We ran r²SCAN+rVV10 on a single H adatom on clean Si(100)-p(2×2) with buckled dimers and found that its dTS(ad–Si), shortest, lowest-barrier hop is 1.81 Å, its height h at the TS of the most favorable hop, above the top atom of the clean surface is 0.85 Å and its unsigned Hirshfeld spin moment of the adatom in the transition state for the easiest hop is 0.00 Bohr magnetons.
When an isolated Ru atom on pristine Pnma-NiSi(010) (b < a, c) is calculated with r²SCAN+rVV10 (remark: probably depends on the cell's size; the thin slab distorts; the surface is metastable, as it has a lower form), the dTS(ad–Si), shortest, lowest-barrier hop is 2.22 Å, the height h at the TS of the most favorable hop, above the top atom of the clean surface is 1.35 Å, the net atomic charge from Bader analysis at the saddle of the easiest hop is -0.81 e and the unsigned Hirshfeld spin moment of the adatom in the transition state for the easiest hop is 1.22 Bohr magnetons.